Simulation summary

[DFT-PBE] PbSnSb2 (space group P-6m2, hexagonal): electronic DOS in a window of about ±0.2 eV centered on the Fermi energy = 0.308 states/eV per atom, mean carrier speed at the Fermi energy = 6.269 10⁵ m/s